First-principles data

Br2ClSi (No. 12), pressure: 0.5 GPa by HSE06+D3 (remark: without LO-TO splitting) → ω_max(Γ) 598 1/cm
Cu2ZnSiS3Se (Cm) by PET-MAD-S 1.6+D3(BJ) (machine-learned potential) → min. optical phonon freq. at Γ (imag. as negative) 69.10 1/cm
Cu4Ge2S3Se5Zn2 (No. 1) by r2SCAN → formation energy from the elements -0.48 eV atom⁻¹
AuCu2Zn (I-4m2) by PBEsol → cell volume per atom 13.3 Å3/atom